Ba-substituted polar orthorhombic ZrO$_{2}$ with Ba on 3.12% of cation sites and 1.56% of the O sites vacant to compensate it, (111)-oriented film at +2% biaxial strain, single Zr$_{31}$BaO$_{63}$ special quasirandom structure
functional: r2SCAN+rVV10
ECN(Ba): 7.0
mean bond length around Ba: 2.614 Å
ECN(Zr): 6.5
mean bond length around Zr: 2.150 Å
ECN(O): 3.3
mean bond length around O: 2.151 Å